DFT results

Se5 Sn4 Zn1 (I4/mmm) (P = 1 GPa) was studied in LDA, where its density of states within about 0.2 eV of the Fermi level equals 0.104 states/eV per atom.

Rh (P = 15 GPa) was studied in MS2, where its density of states within about 0.2 eV of the Fermi level equals 1.105 states/eV per atom and its mean Fermi velocity equals 6.794 10⁵ m/s.

Within PBE, C5 Ta2 Ti2 V1 (R3̄m) (biaxial ε∥ = -1.5%, (0001) plane) (remark: doubtful: the k-mesh, or the interpolation on it, may be too coarse) is found to have a density of states within about 0.2 eV of the Fermi level of 0.323 states/eV per atom.

Nb1 S3 Se1 W1 (P3m1) (biaxial ε∥ = +2.4%, (0001) plane) was studied in GFN1-xTB (tight binding) (remark: doubtful: the average over energy may be far from the value at the Fermi level itself, and can even change the other way), where its density of states within about 0.2 eV of the Fermi level equals 0.806 states/eV per atom.

Ni1 Se1 Te1 (P3m1) (uniaxial strain ∥ [0001]: +1%) was studied in PW91, where its density of states within about 0.2 eV of the Fermi level equals 0.486 states/eV per atom, its mean Fermi velocity equals 5.169 10⁵ m/s, its energy relative to the unstrained cell equals 0.202 meV/atom and its uniaxial stress, positive in tension equals 0.431 GPa.

Within PBEsol, Co2 Rh1 Ru1 (P2/m) is found to have a density of states within about 0.2 eV of the Fermi level of 1.628 states/eV per atom, a spin polarisation near the Fermi level of -25.96 % and a largest spin moment on one atom of 1.703 μB.

Ga1 In2 S3 (Immm) was studied in r2SCAN, where its density of states within about 0.2 eV of the Fermi level equals 0.272 states/eV per atom.

Within PBEsol, C1 K1 P1 Ti2 (P4mm) is found to have a density of states within about 0.2 eV of the Fermi level of 0.303 states/eV per atom.

Within PBE, La1 Ni2 Sn2 (I4/mmm) is found to have a density of states within about 0.2 eV of the Fermi level of 0.792 states/eV per atom, a Drude plasma energy (mean over directions) of 4.434 eV, a Drude plasma energy (in the basal plane) of 4.066 eV, a Drude plasma energy (along c) of 5.091 eV, a resistivity times mean free path, ρλ (mean over directions) of 12.43 10⁻¹⁶ Ω m² and a resistivity times mean free path, ρλ (in the basal plane) of 14.10 10⁻¹⁶ Ω m².

Cl1 Sb1 Ta1 (P3m1) was studied in PBEsol, where its density of states within about 0.2 eV of the Fermi level equals 0.431 states/eV per atom and its mean Fermi velocity equals 5.272 10⁵ m/s.

Within r2SCAN, alpha-TiO (C2/m) (biaxial ε∥ = +2%, (001) plane) is found to have a density of states within about 0.2 eV of the Fermi level of 0.298 states/eV per atom, an energy relative to the unstrained cell of 11.04 meV/atom and a mean in-plane stress, positive in tension of 7.952 GPa.

Within LAK, Ag3In2Sn (P4/mmm) (+2.25% uniaxial strain along [100], other dimensions held) (remark: doubtful) is found to have a density of states within about 0.2 eV of the Fermi level of 0.344 states/eV per atom.

An ultrathin sheet of Hf1 Se8 Sn2 Zr1 was studied in PBEsol, where its density of states within about 0.2 eV of the Fermi level equals 0.223 states/eV per atom.

Al1 Ga1 Sb2 (C2/m) (biaxial ε∥ = +2%, (001) plane) was studied in PBE (remark: doubtful: the k-mesh, or the interpolation on it, may be too coarse), where its density of states within about 0.2 eV of the Fermi level equals 0.388 states/eV per atom and its mean Fermi velocity equals 8.788 10⁵ m/s.

CsCl-type LiHg (Pm-3m) (+1.5% uniaxial strain along [110]) was studied in r2SCAN, where its density of states within about 0.2 eV of the Fermi level equals 0.298 states/eV per atom, its mean Fermi velocity equals 12.50 10⁵ m/s, its energy relative to the unstrained cell equals 0.337 meV/atom and its uniaxial stress, positive in tension equals 0.133 GPa.

Within rev-vdW-DF2, Mo1 Te4 Ti1 (P6̄m2) (uniaxial strain ∥ [11̄00]: +1%) is found to have a density of states within about 0.2 eV of the Fermi level of 0.334 states/eV per atom, an energy relative to the unstrained cell of 0.570 meV/atom and a uniaxial stress, positive in tension of 0.790 GPa.

rock-salt AlSb (Fm3̄m) was studied in LDA, where its density of states within about 0.2 eV of the Fermi level equals 0.556 states/eV per atom and its mean Fermi velocity equals 9.001 10⁵ m/s.

Zr₂InC MAX phase (P6₃/mmc) was studied in r²SCAN+rVV10, where its density of states within about 0.2 eV of the Fermi level equals 0.258 states/eV per atom.

Within rSCAN, Ta1 Ti1 (Cmmm) (uniaxial strain ∥ [100]: -2.4%) is found to have a density of states within about 0.2 eV of the Fermi level of 1.643 states/eV per atom and a mean Fermi velocity of 3.653 10⁵ m/s.

Within rev-vdW-DF2, Hf1 N4 Ti1 Zr2 (C2/m) (uniaxial strain ∥ [001]: +1%) is found to have a density of states within about 0.2 eV of the Fermi level of 0.382 states/eV per atom.

Within PBEsol, Co4 Fe5 Ni1 (R3̄m) (biaxial ε∥ = +2.25%, (0001) plane) (remark: doubtful: the average over energy may be far from the value at the Fermi level itself, and can even change the other way) is found to have a density of states within about 0.2 eV of the Fermi level of 1.022 states/eV per atom and a spin polarisation near the Fermi level of -70.74 %.

Ge1 Pt2 Si1 (P2₁/m) (+1.5% biaxial strain in (010), no Poisson relaxation) was studied in RPBE, where its density of states within about 0.2 eV of the Fermi level equals 0.281 states/eV per atom.

Ag3 Au1 (Cmmm) (+3% strain along [001], no Poisson relaxation) was studied in LDA, where its density of states within about 0.2 eV of the Fermi level equals 0.289 states/eV per atom.

Within PBE, rock-salt VN (Fm-3m) is found to have a density of states within about 0.2 eV of the Fermi level of 0.876 states/eV per atom.